Crystal & Symmetry & System & Functional & Remark & Result & experimental value \\
\hline
cubic perovskite TaKO$_3$ & - & +2% biaxial strain in the (110) plane & LMBJ & doubtful & harmonic mean of the directional hole effective masses 1.998 m_e & - \\
NbY$_3$O$_7$ & No. 62 & - & DFT-LDA & - & harmonic mean of the directional hole effective masses 3.094 m_e & - \\
VTaO$_5$ & No. 26 & +4.5% biaxial strain in the (001) plane & DFT-LDA & doubtful & harmonic mean of the directional hole effective masses 5.148 m_e & - \\
NaAgI6 & P-1 & - & DFT (PBEsol) & doubtful & harmonic mean of the directional hole effective masses 0.252 m_e & - \\
PbGa$_2$BaO$_6$ & No. 148 & - & hybrid DFT (HSE06) & doubtful & harmonic mean of the directional hole effective masses 1.847 m_e & - \\
ScSeCl$_7$ & No. 1 & on the lattice of AlSeCl7 & SG4 & doubtful & harmonic mean of the directional hole effective masses 6.884 m_e & - \\
ordered In$_{0.75}$Ga$_{0.25}$Te$_{0.25}$Se$_{0.5}$S$_{0.25}$ & No. 1 & - & rev-vdW-DF2 & doubtful: the gap is so narrow that the bands may be inverted & harmonic mean of the directional hole effective masses 0.130 m_e & - \\
gamma-Mg$_2$GeO$_4$ & - & at 7.5 GPa & DFT (r2SCAN) & - & harmonic mean of the directional hole effective masses 0.951 m_e & - \\
C$_{22}$H$_8$S$_6$ & No. 2 & - & r2SCAN+D3(BJ) & - & harmonic mean of the directional hole effective masses 4.644 m_e & - \\
AuIrS$_4$ & No. 10 & - & TASK & - & harmonic mean of the directional hole effective masses 0.593 m_e & - \\
ZrLa$_2$MgO$_6$ & No. 148 & - & DFT (r2SCAN) & - & harmonic mean of the directional hole effective masses 1.151 m_e; median optical transition energy 8.835 eV & - \\
cubic perovskite BaSiO3 & Pm-3m & - & DFT (PBEsol) & doubtful & harmonic mean of the directional hole effective masses 0.902 m_e & - \\
PbTl$_2$HgBr$_4$ & No. 12 & -1.5% biaxial strain in the (100) plane & DFT (r2SCAN) & - & harmonic mean of the directional hole effective masses 0.507 m_e; strain energy 1.156 meV atom⁻¹; half-trace of the in-plane stress tensor (compression negative) -0.353 GPa & - \\
HgAu$_2$SiS$_3$Se & No. 8 & - & MVS & - & harmonic mean of the directional hole effective masses 0.517 m_e; median optical transition energy 5.532 eV & - \\
LiBi4Nb3O14 & C2/c & +1.5% shear strain between [001] and [010] & DFT (PBEsol) & - & harmonic mean of the directional hole effective masses 1.200 m_e; strain energy 0.532 meV atom⁻¹; τ 0.847 GPa & - \\
AlAuSTe & No. 24 & - & DFT (r2SCAN) & doubtful & harmonic mean of the directional hole effective masses 0.289 m_e & - \\
Ga$_2$B$_2$P$_3$Sb & No. 160 & - & DFT (r2SCAN) & - & harmonic mean of the directional hole effective masses 0.235 m_e & - \\
AlNa$_2$H$_5$ & No. 123 & - & r2SCAN+SOC & - & harmonic mean of the directional hole effective masses 0.947 m_e & - \\
Ga2HfO5 & Cmcm & - & vdW-DF3-opt2 & doubtful & harmonic mean of the directional hole effective masses 1.389 m_e & - \\
Zn$_2$CdMg$_3$Se$_6$ & No. 8 & on the lattice of Mg3CdZn2S6 & DFT (r2SCAN) & - & harmonic mean of the directional hole effective masses 0.562 m_e & - \\
B6NP5 & Pmm2 & - & WC & - & harmonic mean of the directional hole effective masses 0.299 m_e & - \\
C$_{38}$H$_{22}$ & No. 14 & at 1 GPa & DFT (r2SCAN) & - & harmonic mean of the directional hole effective masses 2.624 m_e & - \\
Ga$_2$Sc$_3$Y$_3$N$_8$ & No. 160 & - & DFT (r2SCAN) & - & harmonic mean of the directional hole effective masses 0.615 m_e & - \\
CaBaSbBr & No. 166 & - & DFT (r2SCAN) & doubtful: two programs disagree under PBEsol & harmonic mean of the directional hole effective masses 1.998 m_e & - \\
Si & No. 12 & +2.4% biaxial strain in the (010) plane & rMS-RPBEl & - & harmonic mean of the directional hole effective masses 0.288 m_e & unstrained Si (Fd-3m): hole mass 0.49 m_e (300 K) \\
Sn$_2$MgS$_2$Se & No. 107 & - & DFT-LDA & doubtful: the gap is so narrow that the bands may be inverted & harmonic mean of the directional hole effective masses 0.124 m_e & - \\
zinc blende InP & - & +4.5% shear strain between [001] and [110] & TASK & - & harmonic mean of the directional hole effective masses 0.234 m_e & unstrained InP (zincblende, F-43m): hole mass 0.6 m_e \\
AuBa$_2$O$_2$Br & No. 166 & - & DFT (PBEsol) & doubtful & harmonic mean of the directional hole effective masses 3.968 m_e & - \\
Sn$_2$SrBa$_2$O$_7$ & No. 139 & - & BLYP+D3 & doubtful & harmonic mean of the directional hole effective masses 1.786 m_e & - \\
Mg$_4$KPAs$_2$ & No. 123 & at 3 GPa & DFT-LDA & doubtful & harmonic mean of the directional hole effective masses 0.553 m_e & - \\
ordered AgAlS$_{0.5}$Te$_{1.5}$ & No. 1 & P1 order with 42% unlike pairs & DFT-LDA & - & harmonic mean of the directional hole effective masses 0.310 m_e & - \\
ZnCd$_5$MgTe$_7$ & No. 160 & +2% uniaxial strain along [11-20], other dimensions held & DFT (r2SCAN) & - & harmonic mean of the directional hole effective masses 0.284 m_e; strain energy 2.345 meV atom⁻¹; uniaxial normal stress (compression negative) 1.231 GPa & - \\